Q: What does LAK on r²SCAN geometries give for an In atom (neighbours O at 2.04, 2.06, 2.13, 2.19 and 2.20 Å; nearest metal Ga at 2.85 Å; 7.24 Å from the defect) at an O vacancy holding one H (charge 0; as H on metal; the missing O was bonded to 1 In, 1 Ga and 2 Zn; nearest metals Zn at 2.0 Å, Zn at 2.0 Å, Ga at 2.5 Å, In at 2.6 Å and Ga at 3.3 Å) in InGaZnO$_4$ (amorphous) (remark: not checked against measurements; a learned potential made the glass; the isotropic part lacks core polarization; this form is never the stable one in HSE06)?
A: The isotropic part of the ¹¹⁵In hyperfine tensor is 50.8 MHz, the ¹¹⁵In hyperfine interaction along the principal axis of weakest coupling is 49.3 MHz, the ¹¹⁵In HFCC (intermediate-magnitude principal component) is 49.9 MHz and the ¹¹⁵In hyperfine coupling tensor principal component (largest in magnitude) is 53.2 MHz.

Q: What does LAK on r²SCAN geometries give for an In atom (neighbours O at 2.01, 2.07, 2.11 and 2.44 Å; H at 1.82 Å; nearest metal Zn at 2.97 Å; 1.82 Å from the defect) at an O vacancy holding one H (charge 0; as H on metal; the missing O was bonded to 3 In; nearest metals In at 2.1 Å, In at 2.2 Å, In at 2.8 Å, In at 2.9 Å and In at 3.5 Å) in amorphous ternary oxide containing indium and zinc in a mole ratio of 2 to 1 (remark: not checked against measurements; a learned potential made the glass; the structure isn't a minimum in HSE06; the isotropic part lacks core polarization; this form is never the stable one in HSE06)?
A: The isotropic part of the ¹¹⁵In hyperfine tensor is 66.4 MHz, the ¹¹⁵In hyperfine interaction along the principal axis of weakest coupling is 61.6 MHz, the ¹¹⁵In HFCC (intermediate-magnitude principal component) is 62.3 MHz and the ¹¹⁵In hyperfine coupling tensor principal component (largest in magnitude) is 75.2 MHz.

Q: What does HSE06 on r²SCAN geometries give for an In atom (neighbours O at 2.00, 2.06, 2.08 and 2.09 Å; nearest metal Zn at 3.03 Å; 2.82 Å from the defect) at an O vacancy with one H 3.5 Å away (charge 0; as H on metal; the missing O was bonded to 3 In; the metals nearest to the vacant site are In at 2.0 Å, In at 2.3 Å, In at 2.5 Å, In at 2.8 Å and Zn at 3.4 Å) in non-crystalline In–Ga–Zn oxide with [In]:[Ga]:[Zn] = 5:1:6 (remark: not checked against measurements; a learned potential made the glass; it may ionize in a larger cell; this method's Ga and In couplings were 30 to 70% too small in two measured radicals; the isotropic part lacks core polarization; this form is never the stable one in HSE06)?
A: The isotropic part of the ¹¹⁵In hyperfine tensor is 48.4 MHz, the ¹¹⁵In hyperfine interaction along the principal axis of weakest coupling is 44.3 MHz, the ¹¹⁵In HFCC (intermediate-magnitude principal component) is 45.1 MHz and the ¹¹⁵In hyperfine coupling tensor principal component (largest in magnitude) is 55.8 MHz.

Task: estimate the LAK on r²SCAN geometries result for an In atom (neighbours O at 2.04, 2.05, 2.10 and 2.28 Å; nearest metal Ga at 3.07 Å; 2.33 Å from the defect) at an O vacancy with one H 3.4 Å away (charge 0; as H on metal; the missing O was bonded to 3 In and 1 Ga; the metals nearest to the vacant site are In at 1.6 Å, Ga at 2.2 Å, In at 2.3 Å, In at 3.3 Å and Ga at 3.6 Å) in amorphous In-Ga oxide (In:Ga = 1:1) (remark: not checked against measurements; a learned potential made the glass; the isotropic part lacks core polarization; this form is never the stable one in HSE06).
Answer: isotropic part of the ¹¹⁵In hyperfine tensor 655 MHz, ¹¹⁵In hyperfine interaction along the principal axis of weakest coupling 605 MHz, ¹¹⁵In HFCC (intermediate-magnitude principal component) 609 MHz and ¹¹⁵In hyperfine coupling tensor principal component (largest in magnitude) 752 MHz

Task: estimate the r2SCAN result for an In atom (neighbours O at 2.12, 2.14, 2.15, 2.15 and 2.18 Å; nearest metal Ga at 2.99 Å; 4.32 Å from the defect) at an O vacancy holding one H (charge 0; as H on metal; the missing O was bonded to 1 In and 2 Ga; nearest metals Ga at 1.8 Å, In at 2.2 Å, Ga at 2.3 Å, Ga at 3.3 Å and Ga at 3.7 Å) in amorphous ternary oxide containing indium and gallium in a mole ratio of 1 to 2 (remark: not checked against measurements; a learned potential made the glass; this method's Ga and In couplings were 30 to 70% too small in two measured radicals; the isotropic part lacks core polarization; this form is never the stable one in HSE06).
Answer: isotropic part of the ¹¹⁵In hyperfine tensor 195 MHz, ¹¹⁵In hyperfine interaction along the principal axis of weakest coupling 191 MHz, ¹¹⁵In HFCC (intermediate-magnitude principal component) 191 MHz and ¹¹⁵In hyperfine coupling tensor principal component (largest in magnitude) 204 MHz